{"compound": "tetragonal HfGeO4", "space_group": "#115", "method": "SevenNet-l3i5 (machine-learned potential)", "lowest ω_opt(Γ) (< 0 if imaginary) [cm-1]": -79.71}